Calculated properties

With r²SCAN+rVV10, we obtain for orthorhombic Cs₂CuPdI₅ [Pmm2] a hole mass in the heaviest direction of 2.83 mₑ, a holes' distance to the next band at their edge of 0.37 eV, an electrons' least distance to the next band, among the states near their edge of 3.03 eV, a holes' least distance to the next band, among the states near their edge of 0.02 eV, a greatest mass of either carrier in any direction of 2.83 mₑ and a greater of the two carriers' density-of-states masses of 2.43 mₑ.

With r²SCAN+rVV10, we obtain for rhombohedral K₂Sn₂O₃ [R3̄m] a hole mass in the heaviest direction of 0.41 mₑ, a holes' distance to the next band at their edge of 2.28 eV, an electrons' least distance to the next band, among the states near their edge of 0.00 eV, a holes' least distance to the next band, among the states near their edge of 2.18 eV and a mean mass of the heavier carrier of 0.46 mₑ.